DFT results

LuNi5 [P6/mmm], -1.2% biaxial strain in the (11-20) plane / PBEsol / perpendicular strain ε⊥ along the (11-20) normal 1.036 %
hcp Au [P63/mmc], +0.5% biaxial strain in the (11-20) plane / PBE / perpendicular strain ε⊥ along the (11-20) normal -1.108 %
HfVPtSe6 [P3m1], +2% biaxial strain in the (11-20) plane / PBE+D3(BJ) / perpendicular strain ε⊥ along the (11-20) normal -0.950 %
hexagonal PdCo5 [P-6m2], -1.2% equibiaxial strain in (11-20) / PBE / perpendicular strain ε⊥ along the (11-20) normal 1.082 %
wurtzite InSb, +1% equibiaxial strain in (11-20) / PBE / perpendicular strain ε⊥ along the (11-20) normal -0.690 %
trigonal CdZn5S5Se [P3m1], -2% equibiaxial strain in (11-20) / PBE / perpendicular strain ε⊥ along the (11-20) normal 1.822 %
trigonal LaCeCu2Sn2 [P-3m1], +3% equibiaxial strain in (11-20) / PBE / perpendicular strain ε⊥ along the (11-20) normal -1.895 %
rhombohedral MgNi3O4 [R-3m], +1.2% equibiaxial strain in (11-20) / PBEsol / perpendicular strain ε⊥ along the (11-20) normal -1.044 %
trigonal Cu2InScO4 [P-3m1], +1.5% equibiaxial strain in (11-20) / PBE / perpendicular strain ε⊥ along the (11-20) normal -1.262 %
trigonal Sn2Mo2SSe7 [P3m1], +0.8% equibiaxial strain in (11-20) / rev-vdW-DF2 / perpendicular strain ε⊥ along the (11-20) normal -0.332 %
4H-Si, +1% equibiaxial strain in (11-20) / PBEsol / perpendicular strain ε⊥ along the (11-20) normal -0.503 %
trigonal ordered CdSe0.5Te0.5 [P3m1], -1.5% equibiaxial strain in (11-20) / LDA / perpendicular strain ε⊥ along the (11-20) normal 1.741 %